Relaxed structures from a DFT study of interstitial Cr in InAl3P4 (P-43m)

They can include metastable forms and reference structures, such as a clean host or a free molecule. Learned potentials proposed many of the starting structures, and made any amorphous part.

A periodic cell (Al18CrIn6P24, charge +3, atomic moments summing to 2.7 μB), relaxed in r2SCAN with forces of up to 0.13 eV/Å left:
49
Lattice="-5.5794 -5.5794 5.5794 -5.5794 5.5794 5.5794 -5.5794 0 -11.1589" pbc="T T T"
Al -8.369 -0.027 -8.365
P -6.964 1.372 -7.092
P -9.691 -1.463 -6.999
P -9.726 4.098 -6.917
Al -8.251 2.647 -5.702
In -5.58 -0.044 -5.567
Al -8.382 -2.809 -5.541
P -9.706 -4.255 -4.106
P -12.614 -1.463 -4.107
P -7.05 -1.473 -4.105
P -9.711 1.523 -4.116
P -12.504 4.098 -4.106
Cr -9.742 4.15 -4.133
Al -11.153 -2.806 -2.8
Al -5.541 -2.753 -2.765
Al -13.959 -0.03 -2.76
Al -8.342 0.015 -2.752
Al -2.828 -0.006 -2.82
Al -5.606 2.743 -2.758
Al -11.283 2.637 -2.639
P -9.711 -1.467 -1.475
P -9.677 4.107 -1.534
P -6.951 -4.043 -1.355
P -4.08 -1.443 -1.416
P -12.683 1.368 -1.355
P -7.015 1.424 -1.428
Al -8.378 -2.753 0.03
In -11.139 -0.034 0.024
In -5.557 -0.009 0.024
Al -8.321 2.744 0.004
P -9.734 -4.123 1.426
P -12.709 -1.473 1.478
P -7.043 -1.423 1.462
P -9.723 1.467 1.454
P -4.111 1.458 1.486
P -7.035 4.128 1.467
Al -5.573 -2.74 2.771
Al -8.393 -0.002 2.785
Al -5.617 2.747 2.816
Al -13.797 0.136 2.943
P -7.142 -4.013 4.034
P -9.749 -1.441 4.105
P -7.061 1.43 4.122
In -5.775 -5.422 5.413
Al -8.427 -2.744 5.593
In -11.122 -0.004 5.631
In -5.618 0.007 5.559
Al -8.342 2.749 5.581
P -9.676 1.464 7.088

A periodic cell (Al18CrIn6P24, charge +3, atomic moments summing to 2.7 μB), relaxed in r2SCAN with forces of up to 0.16 eV/Å left:
49
Lattice="-5.5794 -5.5794 5.5794 -5.5794 5.5794 5.5794 -5.5794 0 -11.1589" pbc="T T T"
Al -8.237 -0.15 -8.497
P -9.68 -1.374 -7.035
Cr -9.716 1.423 -6.993
P -7.108 1.421 -7.012
P -9.696 4.018 -7.021
Al -8.325 -2.778 -5.559
In -5.569 -0.065 -5.548
In -11.296 -0.193 -5.408
Al -8.2 2.919 -5.428
P -9.655 1.432 -4.227
P -12.529 4.041 -4.195
P -9.7 -4.128 -4.142
P -6.999 -1.493 -4.107
P -12.696 -1.557 -4.017
Al -11.14 -2.822 -2.766
Al -13.947 -0.001 -2.756
Al -8.316 -0.047 -2.804
Al -2.814 0.035 -2.792
Al -11.129 2.753 -2.801
P -9.71 -1.452 -1.467
P -7.026 1.455 -1.459
P -9.705 4.116 -1.493
P -7.025 -4.103 -1.449
P -4.081 -1.46 -1.442
P -12.598 1.442 -1.45
Al -8.378 -2.799 -0.013
In -5.62 -0.067 -0.012
In -11.09 0.038 0.014
Al -8.381 2.782 -0.024
P -9.728 -4.113 1.436
P -7.044 -1.49 1.448
P -7.098 4.213 1.375
P -12.515 -1.366 1.543
P -4.151 1.418 1.539
P -9.641 1.465 1.494
Al -5.721 2.91 2.647
Al -11.115 -2.794 2.827
Al -5.586 -2.774 2.77
Al -13.942 0.036 2.815
Al -8.323 -0.042 2.778
Al -11.124 2.775 2.812
P -7.018 -4.127 4.129
P -6.907 1.433 4.122
P -9.659 -1.456 4.164
Al -8.372 -2.827 5.592
In -11.133 0.037 5.553
Al -8.351 2.757 5.57
P -9.68 1.447 7.062
In -11.147 0.001 11.148

A periodic cell (Al18CrIn6P24, charge -1, atomic moments summing to 3.1 μB), relaxed in r2SCAN:
49
Lattice="-5.5794 -5.5794 5.5794 -5.5794 5.5794 5.5794 -5.5794 0 -11.1589" pbc="T T T"
Al -8.35 -0.014 -8.336
P -9.682 -1.464 -7.007
P -7.018 1.442 -7.001
P -9.691 4.104 -6.997
In -5.569 -0.021 -5.55
Al -8.358 -2.804 -5.546
In -11.142 -0.021 -5.549
Al -8.355 2.769 -5.548
In -11.136 5.561 -5.541
P -9.688 -4.135 -4.091
P -12.594 -1.472 -4.092
P -7.03 -1.464 -4.09
P -9.697 1.443 -4.096
P -12.602 4.113 -4.091
Al -11.144 -2.808 -2.757
Al -8.365 -0.014 -2.763
Al -2.777 0.001 -2.756
Al -11.152 2.771 -2.761
Al -5.57 2.77 -2.772
Al -13.93 -0.029 -2.749
P -7.045 -4.162 -1.436
P -9.691 -1.467 -1.429
P -4.099 -1.454 -1.438
P -12.609 1.448 -1.425
P -7.047 1.463 -1.441
P -9.7 4.105 -1.425
Al -8.387 -2.812 0.032
Cr -5.573 -2.793 0.031
In -11.156 -0.017 0.019
In -5.565 0.1 0.029
Al -8.377 2.772 0.034
P -9.697 -4.15 1.487
P -12.601 -1.472 1.479
P -7.037 -1.452 1.5
P -9.702 1.428 1.48
P -4.095 1.464 1.509
P -7.045 4.084 1.506
Al -13.946 -0.031 2.813
Al -8.364 -0.001 2.825
Al -11.151 2.766 2.799
Al -5.572 2.773 2.837
Al -5.567 -2.81 2.852
P -9.671 -1.501 4.137
P -7.017 -4.151 4.166
P -7.021 1.428 4.16
Al -8.341 -2.809 5.614
In -11.144 -0.119 5.609
Al -8.334 2.765 5.61
P -9.678 1.419 7.085

A periodic cell (Al18CrIn6P24, charge +2, atomic moments summing to 3.2 μB), relaxed in r2SCAN with forces of up to 0.18 eV/Å left:
49
Lattice="-5.5794 -5.5794 5.5794 -5.5794 5.5794 5.5794 -5.5794 0 -11.1589" pbc="T T T"
P -7.033 1.439 -7.033
Al -8.38 -2.672 -5.585
In -5.577 0.011 -5.556
Al -8.373 2.698 -5.564
P -9.7 -4.116 -4.117
P -7.032 -1.434 -4.107
P -9.719 1.438 -4.103
Al -11.215 -2.759 -2.769
Al -5.587 -2.771 -2.771
Al -8.354 0.016 -2.776
Al -2.821 0.012 -2.784
Al -11.135 2.814 -2.803
Al -5.55 2.768 -2.755
P -9.678 -1.488 -1.487
P -7.033 -4.106 -1.438
P -15.266 -1.435 -1.435
P -4.139 -1.432 -1.443
P -12.612 1.46 -1.433
P -7.04 1.477 -1.444
P -9.725 4.111 -1.421
Al -8.357 -2.782 0.02
Cr -13.972 0.017 0.013
In -11.005 -0.004 0.007
In -5.594 0.017 0.012
In -0.182 -0.017 -0.018
Al -8.357 2.8 0.021
P -9.709 -4.105 1.452
P -1.499 -1.468 1.499
P -12.618 -1.433 1.463
P -7.045 -1.43 1.465
P -9.688 1.488 1.49
P -4.139 1.488 1.477
P -7.047 4.161 1.469
Al -5.601 -2.772 2.787
Al -8.362 0.015 2.806
Al -2.823 0.021 2.801
Al -5.647 2.776 2.769
Al -13.96 -0.001 2.905
P -7.08 -4.086 4.113
P -9.714 -1.43 4.122
P -4.156 -1.431 4.116
P -7.047 1.477 4.156
Al -8.407 -2.769 5.582
In -11.168 0.002 5.58
In -5.595 0.013 5.578
Al -8.402 2.805 5.581
P -7.047 -1.448 7.019
P -9.736 1.479 7.028
Al -8.382 0.024 8.275

A periodic cell (Al18CrIn6P24, charge +1, atomic moments summing to 3.6 μB), relaxed in r2SCAN:
49
Lattice="-5.5794 -5.5794 5.5794 -5.5794 5.5794 5.5794 -5.5794 0 -11.1589" pbc="T T T"
P -7.076 1.471 -7.032
Al -8.394 -2.771 -5.618
In -5.535 0.079 -5.638
Al -8.396 2.799 -5.567
P -9.771 -4.167 -4.163
P -6.995 -1.396 -4.162
P -9.728 1.469 -4.121
Al -11.229 -2.772 -2.788
Cr -8.382 -2.781 -2.78
Al -2.801 0.013 -2.776
Al -8.383 0.061 -2.777
Al -11.173 2.799 -2.787
Al -5.593 2.798 -2.769
P -12.632 1.473 -1.459
P -6.998 -4.165 -1.392
P -9.772 -1.397 -1.392
P -4.122 -1.433 -1.429
P -7.038 1.47 -1.434
P -9.718 4.111 -1.441
In -5.584 0.013 0.015
Al -8.37 2.799 0.014
Al -8.374 -2.771 0.064
In -11.236 0.078 0.08
P -9.716 -4.11 1.481
P -12.629 -1.468 1.468
P -1.482 -1.453 1.481
P -7.034 -1.432 1.475
P -9.692 1.47 1.475
P -4.137 1.469 1.464
P -7.058 4.124 1.483
Al -5.594 -2.78 2.801
Al -13.963 -0.043 2.802
Al -8.368 0.012 2.812
Al -2.818 0.011 2.791
Al -11.115 2.808 2.812
Al -5.593 2.785 2.801
P -7.057 -4.1 4.124
P -9.702 -1.456 4.121
P -4.152 -1.434 4.126
P -7.048 1.469 4.141
P -4.125 4.121 4.118
In -5.661 5.518 5.518
Al -8.386 -2.786 5.592
In -5.599 0.012 5.587
Al -8.379 2.793 5.594
In -11.103 -0.06 5.658
P -7.062 -1.434 7.033
P -9.709 1.477 7.058
Al -8.385 0.012 8.379

A periodic cell (Al36CrIn12P48, charge +2, atomic moments summing to 3.1 μB), relaxed in r2SCAN:
97
Lattice="5.5794 11.1589 5.5794 5.5794 5.5794 -11.1589 -5.5794 11.1589 -5.5794" pbc="T T T"
Al 2.768 16.73 -13.957
Al 2.786 11.15 -13.935
Al -0.004 13.953 -13.943
P 4.113 12.613 -12.621
P 1.449 15.28 -12.617
P 4.098 18.183 -12.616
Al 2.794 8.372 -11.165
Al -2.779 13.94 -11.159
Al 2.781 13.945 -11.169
In -0.004 16.741 -11.169
Al 2.771 19.526 -11.168
In 5.51 22.416 -11.098
P 4.123 9.698 -9.715
P 1.454 12.614 -9.71
P 7.03 12.609 -9.706
P -1.457 15.285 -9.717
P 4.121 15.279 -9.72
P 1.454 18.192 -9.71
P 7.02 18.174 -9.688
P 4.127 20.844 -9.716
Al 2.804 5.566 -8.372
Al 5.572 8.364 -8.38
Al 2.782 11.147 -8.398
Al 8.345 11.148 -8.373
Al -0.01 13.944 -8.396
Al 5.569 13.944 -8.394
Al 2.784 16.727 -8.398
Al 8.369 16.732 -8.361
Al -0.003 19.507 -8.375
Al 5.582 19.534 -8.369
Al 2.803 22.31 -8.369
P 1.465 9.692 -7.05
P -1.475 12.63 -7.058
P 4.123 12.598 -7.064
P 1.431 15.295 -7.06
P 4.088 18.206 -7.058
P 1.458 20.852 -7.057
P 4.119 7.033 -7.049
P 7.022 9.699 -7.039
P 7.026 15.256 -7.037
P 9.694 18.19 -7.04
P 7.027 20.856 -7.033
P 4.12 23.771 -7.044
In -0.07 11.1 -5.66
Al 2.789 13.958 -5.688
In 5.66 16.847 -5.675
In 0 5.582 -5.579
Al 2.783 8.346 -5.591
Al -2.801 8.382 -5.58
In 5.574 11.157 -5.592
Al -2.813 13.944 -5.59
Al 8.374 13.95 -5.574
In -0.013 16.746 -5.594
In 11.153 16.743 -5.581
Al 2.789 19.543 -5.581
In 5.578 22.323 -5.586
P 4.136 9.675 -4.151
P -1.478 15.297 -4.151
P 4.159 15.315 -4.169
P 1.454 7.029 -4.127
P -1.462 9.699 -4.117
P -4.128 12.614 -4.128
P 1.424 12.562 -4.15
P 7.048 12.593 -4.137
P 9.706 15.277 -4.131
P 1.436 18.211 -4.141
P 7.046 18.199 -4.104
P 4.123 20.865 -4.133
Al 0 2.781 -2.78
Al 2.782 5.564 -2.799
Al -0.009 8.348 -2.798
Al 2.785 11.043 -2.8
Al -0.1 13.955 -2.801
Cr 2.791 13.976 -2.811
Al 5.672 13.953 -2.798
Al 2.792 16.845 -2.799
Al -0.005 19.543 -2.787
Al 5.575 19.538 -2.801
Al 2.785 22.308 -2.795
P 1.445 4.124 -1.46
P 4.111 7.03 -1.471
P -1.478 18.206 -1.486
P 1.447 20.865 -1.457
P 1.432 9.676 -1.445
P 4.132 12.561 -1.434
P 1.415 15.306 -1.418
P 7.046 15.289 -1.442
P 4.13 18.213 -1.446
In -0.008 5.58 -0.009
Al 2.783 8.347 -0.005
In -0.01 11.159 -0.01
In 5.639 11.099 0.054
Al 2.79 13.951 0.093
P 4.102 9.695 1.453
P 7.04 12.621 1.46
P 4.138 15.292 1.469
P 1.474 18.204 1.47

A periodic cell (Al36CrIn12P48, atomic moments summing to 3.4 μB), relaxed in r2SCAN with forces of up to 0.13 eV/Å left:
97
Lattice="5.5794 11.1589 5.5794 5.5794 5.5794 -11.1589 -5.5794 11.1589 -5.5794" pbc="T T T"
P 1.45 18.207 -15.248
Al 2.792 11.151 -13.943
Al 0.003 13.939 -13.94
Al 2.765 16.736 -13.864
P 1.438 15.27 -12.598
P 4.128 18.204 -12.606
P 4.112 23.769 -12.617
In 0 11.168 -11.16
Al -2.782 13.947 -11.157
Al 2.794 13.943 -11.166
In -0.008 16.733 -11.151
In 5.58 16.738 -11.155
Al 2.782 19.525 -11.155
In 5.575 22.315 -11.16
P 4.13 9.704 -9.715
P 1.475 12.613 -9.71
P -1.45 15.265 -9.684
P 4.122 15.281 -9.705
P 1.457 18.19 -9.702
P 7.035 18.196 -9.7
P 4.122 20.858 -9.704
P 7.03 23.762 -9.692
Al 5.563 8.375 -8.352
Al 8.362 11.147 -8.373
Al 2.797 11.156 -8.379
Al 5.579 13.945 -8.371
Al 0.052 13.953 -8.372
Al 2.794 16.739 -8.367
Al 8.359 16.73 -8.372
Al 0.004 19.524 -8.371
Al 5.579 19.529 -8.367
Al 2.786 22.309 -8.369
P 1.482 9.679 -7.061
P -1.423 12.645 -7.064
P 9.68 18.214 -7.055
P 4.12 7.028 -7.04
P 7.031 9.697 -7.035
P 4.119 12.616 -7.042
P 1.47 15.293 -7.025
P 7.031 15.28 -7.033
P 4.119 18.204 -7.036
P 1.452 20.86 -7.033
P 7.03 20.867 -7.034
P 4.116 23.773 -7.042
In 0.002 5.578 -5.574
Al 2.8 8.357 -5.582
Cr -2.76 11.16 -5.566
In 0.13 11.175 -5.614
In 5.578 11.16 -5.584
Al 8.359 13.94 -5.578
Al -2.815 13.971 -5.613
Al 2.804 13.954 -5.581
In -0.003 16.742 -5.581
In 5.579 16.745 -5.584
In 11.07 16.752 -5.579
Al 2.787 19.531 -5.575
Al 8.357 19.534 -5.578
P 1.472 7.034 -4.128
P -1.453 9.706 -4.109
P 4.127 9.7 -4.128
P 1.484 12.632 -4.105
P 7.034 12.61 -4.12
P -1.464 15.277 -4.136
P 4.133 15.287 -4.121
P 9.688 15.268 -4.107
P 1.458 18.197 -4.116
P 7.037 18.195 -4.123
P 4.122 20.869 -4.121
Al 0.006 2.791 -2.79
Al 2.796 5.572 -2.788
Al 0.03 8.361 -2.788
Al 2.803 11.152 -2.783
Al -0.008 13.947 -2.795
Al 5.584 13.948 -2.787
Al 2.786 16.73 -2.787
Al 8.356 16.733 -2.78
Al -0.019 19.51 -2.796
Al 5.576 19.524 -2.794
Al 2.778 22.332 -2.814
P 1.444 4.138 -1.468
P 4.121 7.039 -1.462
P -1.455 7.051 -1.476
P 1.462 9.708 -1.453
P 4.124 12.621 -1.457
P 1.447 15.277 -1.459
P 4.128 18.189 -1.466
P 1.445 20.845 -1.454
P 7.034 15.28 -1.445
In -0.002 5.592 -0.009
Al 2.792 8.365 -0.001
In 5.581 11.161 -0.002
Al 2.785 13.946 -0.001
Al 2.787 19.462 0.004
P 1.46 7.037 1.455
P 4.124 9.706 1.455
P 7.034 12.625 1.452
P 4.12 15.279 1.453

A periodic cell (Al36CrIn12P48, charge -1, atomic moments summing to 3.1 μB), relaxed in r2SCAN:
97
Lattice="5.5794 11.1589 5.5794 5.5794 5.5794 -11.1589 -5.5794 11.1589 -5.5794" pbc="T T T"
P 1.425 18.21 -15.248
Al 2.792 11.154 -13.943
Al 0.007 13.941 -13.942
Al 2.782 16.759 -13.912
P 1.455 15.284 -12.616
P 4.124 18.209 -12.612
P 4.107 23.767 -12.619
Al -2.783 13.942 -11.151
Al 2.794 13.944 -11.172
In -0.009 16.729 -11.16
In 5.573 16.742 -11.161
Al 2.777 19.52 -11.159
In 5.569 22.317 -11.155
In -0.002 11.164 -11.149
P 4.118 9.708 -9.712
P 1.472 12.621 -9.713
P -1.45 15.268 -9.688
P 4.122 15.283 -9.705
P 1.452 18.19 -9.704
P 7.031 18.196 -9.7
P 4.111 20.856 -9.703
P 7.024 23.756 -9.689
Al 5.547 8.354 -8.37
Al 2.787 11.158 -8.38
Al 0.032 13.936 -8.372
Al 5.576 13.94 -8.373
Al 2.791 16.74 -8.369
Al 8.36 16.732 -8.373
Al 0 19.521 -8.37
Al 5.575 19.529 -8.367
Al 2.792 22.315 -8.362
P 1.473 9.685 -7.054
P -1.426 12.632 -7.081
P 9.679 18.211 -7.053
P 4.109 7.033 -7.032
P 7.022 9.689 -7.045
P 4.113 12.616 -7.04
P 1.465 15.289 -7.031
P 7.032 15.276 -7.033
P 4.119 18.201 -7.035
P 1.453 20.86 -7.031
P 7.028 20.866 -7.035
P 4.123 23.779 -7.034
In 0.008 5.575 -5.574
Al 2.79 8.356 -5.574
Cr -2.786 11.148 -5.584
In 0.093 11.188 -5.601
In 5.577 11.155 -5.586
Al -2.793 13.917 -5.584
Al 8.362 13.933 -5.574
Al 2.798 13.952 -5.58
In -0.007 16.734 -5.576
In 5.584 16.747 -5.579
In 11.07 16.764 -5.563
Al 2.785 19.523 -5.57
Al 8.36 19.531 -5.578
P 1.466 7.032 -4.119
P -1.47 9.695 -4.13
P 4.122 9.703 -4.124
P 1.476 12.633 -4.107
P 7.03 12.606 -4.118
P -1.466 15.268 -4.133
P 4.133 15.286 -4.125
P 9.687 15.263 -4.109
P 1.449 18.196 -4.113
P 7.039 18.2 -4.118
P 4.122 20.86 -4.124
Al 0.011 2.783 -2.784
Al 2.795 5.565 -2.785
Al 0.01 8.366 -2.804
Al 2.798 11.156 -2.786
Al -0.011 13.945 -2.795
Al 5.584 13.947 -2.787
Al 2.789 16.734 -2.79
Al 8.364 16.734 -2.785
Al -0.011 19.52 -2.779
Al 5.574 19.521 -2.791
Al 2.789 22.34 -2.822
P 1.465 4.115 -1.454
P -1.451 7.047 -1.473
P 4.119 7.038 -1.457
P 1.454 9.708 -1.459
P 4.121 12.623 -1.454
P 1.45 15.284 -1.454
P 7.04 15.275 -1.453
P 4.133 18.18 -1.464
P 1.463 20.841 -1.451
In 0.001 5.574 -0.011
Al 2.785 8.366 -0.001
In 5.578 11.161 0.002
Al 2.787 13.951 0.006
Al 2.786 19.441 0.003
P 7.029 12.624 1.45
P 1.454 7.034 1.453
P 4.122 9.702 1.456
P 4.126 15.284 1.46
Al 2.781 5.562 2.78

A periodic cell (Al36CrIn12P48, charge +1, atomic moments summing to 3.7 μB), relaxed in r2SCAN:
97
Lattice="5.5794 11.1589 5.5794 5.5794 5.5794 -11.1589 -5.5794 11.1589 -5.5794" pbc="T T T"
P 1.448 18.206 -15.267
Al 2.791 16.729 -13.875
P 1.444 15.27 -12.599
P 4.126 18.203 -12.608
P 4.108 23.768 -12.616
In 0.001 11.169 -11.168
In 5.578 11.175 -11.157
Al -2.786 13.948 -11.164
Al 2.799 13.944 -11.155
In -0.003 16.744 -11.151
In 5.578 16.737 -11.151
Al 2.782 19.524 -11.15
In 5.57 22.312 -11.162
P 4.125 9.703 -9.717
P 1.465 12.61 -9.704
P -1.449 15.272 -9.703
P 4.125 15.279 -9.702
P 1.458 18.188 -9.696
P 7.032 18.195 -9.701
P 4.121 20.858 -9.707
P 7.03 23.758 -9.692
Al 2.801 11.155 -8.377
Al 8.358 11.151 -8.368
Al 5.58 13.945 -8.369
Al 0.038 13.968 -8.387
Al 2.795 16.733 -8.368
Al 8.351 16.726 -8.378
Al 0.002 19.524 -8.37
Al 5.574 19.525 -8.371
Al 2.786 22.307 -8.372
Al 5.581 25.098 -8.364
Al 5.549 8.386 -8.35
P 1.479 9.677 -7.054
P -1.447 12.631 -7.056
P 9.671 18.215 -7.062
P 4.115 7.027 -7.04
P 7.03 9.693 -7.035
P 4.12 12.614 -7.042
P 1.462 15.285 -7.024
P 7.03 15.279 -7.032
P 4.118 18.196 -7.038
P 1.453 20.858 -7.034
P 7.026 20.863 -7.037
P 4.114 23.773 -7.044
In 0 5.574 -5.577
Al 2.801 8.357 -5.571
Cr -2.789 11.154 -5.586
In 0.127 11.164 -5.582
In 5.578 11.16 -5.582
Al 8.351 13.935 -5.581
Al -2.788 14.022 -5.578
Al 2.807 13.953 -5.58
In 5.578 16.744 -5.583
In 11.031 16.744 -5.58
In 0.004 16.753 -5.586
Al 2.784 19.522 -5.585
Al 8.352 19.535 -5.579
P 1.467 7.024 -4.123
P -1.435 9.688 -4.113
P 4.13 9.698 -4.128
P 1.486 12.632 -4.1
P 7.033 12.607 -4.118
P -1.441 15.295 -4.118
P 4.132 15.285 -4.125
P 9.681 15.258 -4.107
P 1.458 18.197 -4.115
P 7.039 18.193 -4.12
P 4.135 20.852 -4.14
Al 2.789 22.309 -2.864
Al 2.802 5.572 -2.789
Al 0.038 8.345 -2.769
Al 2.807 11.146 -2.783
Al 0 13.95 -2.785
Al 5.579 13.944 -2.791
Al 2.784 16.723 -2.794
Al 8.353 16.729 -2.781
Al -0.037 19.502 -2.812
Al 5.577 19.52 -2.796
P 1.444 4.135 -1.462
P -1.46 7.039 -1.469
P 4.118 7.04 -1.461
P 1.458 9.708 -1.451
P 4.12 12.618 -1.459
P 1.453 15.279 -1.452
P 7.029 15.275 -1.451
P 4.125 18.182 -1.47
P 1.435 20.845 -1.468
Al 2.789 8.366 0.001
In 5.576 11.158 -0.01
Al 2.787 13.941 0.001
Al 2.789 19.453 0.002
P 4.121 9.708 1.449
P 7.03 12.621 1.447
P 1.461 7.037 1.459
P 4.125 15.277 1.452
Al 5.581 13.95 2.785
Al 2.794 16.722 2.792

A periodic cell (Al36CrIn12P48, charge +3, atomic moments summing to 2.5 μB), relaxed in r2SCAN:
97
Lattice="5.5794 11.1589 5.5794 5.5794 5.5794 -11.1589 -5.5794 11.1589 -5.5794" pbc="T T T"
P 1.437 15.244 -12.595
Al 2.794 13.913 -11.159
In -0.009 16.723 -11.163
Al 2.781 19.525 -11.024
P 4.099 9.716 -9.731
P 1.453 12.601 -9.707
P -1.455 15.268 -9.716
P 4.109 15.265 -9.702
P 1.442 18.151 -9.677
P 4.152 20.861 -9.679
Al 5.436 8.361 -8.376
Al 2.761 11.142 -8.371
Al 0 13.937 -8.396
Al 5.588 13.959 -8.364
Al 0.014 19.52 -8.355
Al 5.58 25.07 -8.374
Al 2.802 16.719 -8.349
Al 5.589 19.507 -8.347
Al 2.794 22.296 -8.347
P -1.443 12.586 -7.068
P 4.113 12.614 -7.072
P 4.092 7.005 -7.025
P 1.446 9.688 -7.037
P 7.023 9.684 -7.018
P 1.455 15.239 -7.03
P 7.037 15.279 -7.029
P 4.12 18.18 -7.033
P 1.454 20.847 -7.026
P 7.027 20.857 -7.032
P 4.117 23.765 -7.038
Al -2.792 13.942 -5.724
In 0.087 16.834 -5.674
Al 2.766 8.358 -5.582
In 0 11.144 -5.591
Al 2.809 13.941 -5.57
Al 8.369 13.956 -5.581
In 5.582 16.736 -5.577
Al 2.796 19.517 -5.583
Al 8.339 19.517 -5.583
In 5.57 22.309 -5.584
Al 2.786 25.095 -5.589
In 5.491 11.252 -5.502
P 1.456 7.02 -4.13
P -1.432 9.665 -4.145
P 4.136 9.66 -4.13
P -4.135 12.593 -4.137
P 1.487 12.572 -4.142
P 7.069 12.604 -4.119
P -1.433 15.265 -4.139
P 4.137 15.268 -4.13
P 9.708 15.276 -4.102
P 1.466 18.184 -4.094
P 7.032 18.187 -4.121
P 4.124 20.843 -4.134
Al 2.792 5.562 -2.821
Al 0.004 8.333 -2.789
Al -2.804 11.014 -2.807
Al 2.816 11.139 -2.783
Cr -2.782 13.93 -2.787
Al 0.143 13.948 -2.804
Al 5.579 13.937 -2.788
Al 2.817 16.717 -2.789
Al 8.338 16.72 -2.794
Al 0.003 19.536 -2.793
Al 5.573 19.517 -2.796
Al 2.79 22.3 -2.824
P 1.432 4.136 -1.483
P -1.463 7.019 -1.467
P 4.093 7.033 -1.47
P 1.465 9.683 -1.476
P 4.13 12.6 -1.463
P 7.029 15.263 -1.46
P 4.124 18.186 -1.465
P 1.483 20.855 -1.454
P -1.431 12.582 -1.438
P 1.485 15.283 -1.431
P -1.435 18.204 -1.439
In -0.009 5.581 -0.013
Al 2.8 8.378 0.006
In 5.586 11.156 -0.002
Al 2.817 13.928 0.007
In 0.01 16.729 0.007
In 5.578 16.729 -0.013
Al 2.788 19.491 -0.001
In 0.08 11.089 0.071
P 1.443 7.043 1.439
P 7.041 12.606 1.449
P 4.131 15.277 1.445
P 4.134 9.699 1.453
P 1.475 12.616 1.471
P 1.462 18.174 1.459
Al 2.795 5.693 2.788
Al 2.793 11.136 2.789
Al 5.579 13.938 2.757
Al 2.789 16.709 2.786
P 4.104 12.639 4.1
In 5.477 11.083 5.474

A periodic cell (Al18CrIn6P24, charge +2, atomic moments summing to 3.3 μB), relaxed in r2SCAN with forces of up to 0.14 eV/Å left:
49
Lattice="-5.5794 -5.5794 5.5794 -5.5794 5.5794 5.5794 -5.5794 0 -11.1589" pbc="T T T"
In -5.58 -0.001 -11.114
Al -8.344 -0.056 -8.324
P -9.678 -1.494 -7.009
P -7.065 1.445 -7
Al -8.375 -2.812 -5.529
In -11.109 -0.066 -5.55
In -5.638 0.016 -5.516
Al -8.366 2.756 -5.507
P -9.717 -4.129 -4.087
P -12.617 -1.461 -4.099
P -7.064 -1.46 -4.06
P -9.711 1.427 -4.068
Al -11.182 -2.818 -2.757
Al -5.657 -2.843 -2.756
Al -13.931 0.008 -2.763
Al -2.784 -0.032 -2.768
Al -11.206 2.751 -2.782
Al -8.424 -0.053 -2.7
Al -5.626 2.729 -2.698
P -4.072 -1.577 -1.517
P -9.817 4.175 -1.477
P -7.077 -4.152 -1.369
P -9.754 -1.501 -1.401
P -15.222 -1.424 -1.371
P -12.617 1.439 -1.399
P -7.092 1.406 -1.278
In -5.376 -0.159 -0.065
Al -8.578 2.878 -0.054
In -11.216 -0.076 0.04
Al -8.419 -2.784 0.057
Cr -7.087 1.37 1.432
P -9.725 -4.15 1.526
P -7.054 -1.383 1.497
P -9.754 1.405 1.5
P -4.095 1.405 1.491
P -7.047 4.01 1.487
P -12.639 -1.499 1.555
Al -5.567 -2.783 2.825
Al -13.975 0.006 2.826
Al -8.542 -0.142 2.945
Al -5.419 2.831 2.897
P -7.023 -4.155 4.126
P -7.008 1.39 4.073
P -9.773 -1.566 4.254
Al -8.321 -2.84 5.629
In -11.186 -0.029 5.634
Al -8.355 2.726 5.581
P -7.05 4.085 7.019
P -9.717 1.432 7.054

A periodic cell (Al18CrIn6P24, atomic moments summing to 3.3 μB), relaxed in r2SCAN with forces of up to 0.14 eV/Å left:
49
Lattice="-5.5794 -5.5794 5.5794 -5.5794 5.5794 5.5794 -5.5794 0 -11.1589" pbc="T T T"
P -9.711 -1.446 -7.012
P -7.073 1.468 -7.047
Al -8.389 -2.801 -5.565
In -5.659 -0.05 -5.634
Al -8.392 2.779 -5.569
In -11.123 5.53 -5.517
P -9.713 -4.114 -4.093
P -7.064 -1.468 -4.104
P -12.62 -1.441 -4.11
P -4.18 1.381 -4.149
P -9.721 1.45 -4.118
Al -11.179 -2.789 -2.779
Al -5.604 -2.8 -2.786
Al -2.814 -0.084 -2.778
Al -8.39 0 -2.782
Al -11.18 2.765 -2.782
Al -5.628 2.809 -2.799
P -9.737 -1.44 -1.451
P -7.065 1.464 -1.461
P -9.717 4.107 -1.463
P -7.067 -4.115 -1.447
P -4.147 -1.499 -1.44
P -12.644 1.455 -1.444
In -5.542 0.047 -0.061
Al -8.406 -2.767 -0.016
In -11.182 0.01 0.011
Al -8.402 2.779 0.005
P -6.989 -1.417 1.405
P -1.482 -1.47 1.477
P -12.644 -1.444 1.45
P -9.724 1.448 1.467
P -4.138 1.462 1.465
P -7.059 4.081 1.466
Cr -8.392 -2.793 2.79
Al -5.569 -2.771 2.815
Al -13.964 0 2.807
Al -8.392 -0.008 2.799
Al -2.817 0 2.789
Al -5.598 2.778 2.805
P -7.06 1.45 4.13
P -4.134 4.109 4.121
P -7.029 -4.192 4.167
P -9.788 -1.419 4.198
Al -8.376 -2.768 5.619
In -5.602 0.007 5.579
Al -8.381 2.78 5.596
In -11.247 0.045 5.658
P -9.717 1.459 7.058
Al -8.389 -0.002 8.38
